Within r²SCAN-D4//ωB97X-D3(BJ), the gas-phase dissociative electron attachment e⁻ + Ta(OMe)5 → Ta(OMe)4 + OCH3⁻ (remark: not checked against measurements) is found to have a thermochemical threshold energy at 0 K of 2.89 eV.

Within PBE0-D3(BJ)//ωB97X-D3(BJ), SiClBrI⁻ formation by electron attachment to gas-phase SiCl2BrI with loss of a neutral chlorine atom (remark: not checked against measurements) is found to have a thermochemical threshold energy at 0 K of 1.37 eV.